Computed values

Formula, Space group, Case, Method, Remark, Energy of substitution [eV]
β-Cr2N, -, "C-on-N substitution (site 1 of 2), 1 in 9", GGA-PBEsol, -, 1.21
SnGe6Si, P3m1, "Sb substituting for Sn, 1 in 4", GGA-PBE, doubtful: it includes the strain energy of another functional's geometry, 0.33
ordered In0.5Ga0.5S, R3m, "Sn-on-Ga substitution, 1 in 7", PBE+D3(BJ), -, 1.40
ordered Mg0.5Cd0.5S, P4/mmm, "I-on-S substitution (next to 2 Cd and 4 Mg), 1 in 16", PET-OMat-S (machine-learned potential), -, 1.41